compound & case & theory & remark & result \\
\hline
amorphous InGaZnO4 of low density (5.53 g/cm³) & O atom (neighbours Zn at 1.88 Å (which has 4 O), In at 2.07 Å (4 O), In at 2.18 Å (5 O); 3.01 Å from the defect) at an O vacancy with one H 2.6 Å away (charge 0; as H on metal; the missing O was bonded to 4 In; the metals nearest to the vacant site are In at 2.1 Å, In at 2.2 Å, In at 2.6 Å, In at 2.7 Å and Ga at 3.6 Å) & LAK on r2SCAN geometries & not checked against measurements; a learned potential made the glass; this form is never the stable one in HSE06 & isotropic component of the ¹⁷O hyperfine tensor -28.9 MHz; smallest-magnitude ¹⁷O A-tensor principal component -18.3 MHz; ¹⁷O HFC tensor principal value of intermediate magnitude -18.7 MHz; largest-magnitude ¹⁷O A-tensor principal component -49.7 MHz \\
Si$_{3}$H$_{8}$* → SiH$_{3}$SiHSiH$_{3}$* + H* on Cl-precovered, Si-terminated Mo$_{3}$Si(110) (8.9 Cl/nm²) & cell cross-section 1.35 nm^2 & r2SCAN+rVV10//rev-vdW-DF2 & the same calculation in rev-vdW-DF2 missed its lab check on clean surfaces' barriers; the saddle has no imaginary mode on a rigid slab; the layer rearranges into a higher form than its reference, and a lower one may exist; the barrier may be too low, as DFT didn't follow the whole path; the saddle is mainly another motion than the bond's breaking; it binds differently on the clean surface & change in apparent activation energy relative to the clean surface, both measured from the gas phase 3.81 eV \\
monoclinic zirconia & manganese at the zirconium position, total magnetic moment 4 μB for q = +1 and 3 μB for q = 0 & HISS & the spin is unsure & mass-weighted displacement ΔQ between charge states +1 and 0 2.92 amu^½ Å; maximum displacement of any atom between the q = +1 and q = 0 geometries 0.21 Å \\
gaseous Mo(OOH)Cl3 & - & r2SCAN-D4//ωB97X-D3(BJ) & the singlet is spin-contaminated, so the true gap may be twice this & singlet–triplet gap (E$_{S}$ − E$_{T}$) 39.0 kJ/mol \\
Ge (germanium) & substitutional iron atom, at the measured lattice, charge -2, spin 2, about D2d symmetry, nucleus: Ge with 4 Ge at 2.43 to 2.45 Å, 6.17 Å from the atom with the most spin, mean of 4 alike & HSE06 hybrid DFT & the isotropic part lacks core polarization & ⁷³Ge Fermi contact hyperfine interaction -1.67 MHz; anisotropic ⁷³Ge hyperfine coupling constant b (A∥ = a + 2b) -0.08 MHz \\
product complex of the gas-phase protolysis Ru(C2H5)Cp(CO)2 + CH3CH2OH → Ru(CH3CH2O)(C2H5)(CO)2 + CpH & spin multiplicity 1 & ωB97X-D3(BJ) & - & Ru–C distance (bond broken in the reaction) 2.47 Å; Mayer bond order for the ruthenium–carbon bond that undergoes cleavage in the reaction 0.54; H–O distance (bond broken in the reaction) 4.60 Å; Mayer bond order for the hydrogen–oxygen bond that undergoes cleavage in the reaction 0.00; ruthenium–oxygen distance for the bond that the reaction forms 1.96 Å; MBO of the Ru–O bond that forms in the reaction 0.67 \\
amorphous oxide with a metal composition of In:Ga:Zn = 2:1:3 & Zn atom (neighbours O at 1.94, 1.97 and 2.03 Å; H at 1.67 Å; nearest metal Zn at 2.91 Å; 1.67 Å from the defect) at interstitial H (charge -1; as H on metal; nearest metals Zn at 1.7 Å, Ga at 1.8 Å, In at 2.6 Å, Ga at 3.0 Å and Zn at 3.0 Å) & r2SCAN meta-GGA & such values missed their lab check; a learned potential made the glass; usually not the lowest form at this charge & ⁶⁷Zn quadrupole coupling C_Q (eQV_zz/h) 14.1 MHz; η$_{Q}$ 0.79 \\
gaseous Pt(MeCp)Me2 & name: dimethyl(methylcyclopentadienyl)platinum & G0W0@ωB97X-D3(BJ)//ωB97X-D3(BJ) & not checked against measurements & ionisation energy of occupied level 1, counted from the highest, degenerate levels grouped 6.9 eV; ionisation energy of occupied level 2, counted from the highest, degenerate levels grouped 8.2 eV; ionisation energy of occupied level 3, counted from the highest, degenerate levels grouped 8.6 eV; ionisation energy of occupied level 4, counted from the highest, degenerate levels grouped 8.7 eV; ionisation energy of occupied level 5, counted from the highest, degenerate levels grouped 9.0 eV; ionisation energy of occupied level 6, counted from the highest, degenerate levels grouped 9.3 eV \\